Computed values

We ran r²SCAN+rVV10 on rescaled PBEsol geometries on the Mn impurity on the (111) surface of Ir (Fm-3m, #225) (unreconstructed, with the B step (close-packed, with a triangular microfacet), on the vicinal (332) surface with terraces 12.5 Å wide, one Mn per 8.1 Å of step, with Mn attached to the step as an adatom) and found that its magnetic moment of Mn is 4.1 μB.

We ran r2SCAN meta-GGA on manganese on a gold site at a coherent twin boundary (CTB) on (111) in Au (Fm-3m, #225) and found that its magnetic moment of Mn (on the site nearest the fault plane) is 4.35 μB and its magnetic moment of Mn (far from the fault) is 4.33 μB.

We ran PBEsol on r²SCAN geometries on vacancy-mediated Mn diffusion in AlNTi2 (P6_3/mmc, #194) (on Al's site, paired with a vacancy of Al) and found that its magnetic moment of Mn (at the transition state) is 3.05 μB.

When substitutional Mn (MnTa) in Ta (P4_2/mnm, #136) (the lowest of the inequivalent sites) is calculated with PBEsol on r²SCAN geometries, the magnetic moment of Mn is 0.97 μB.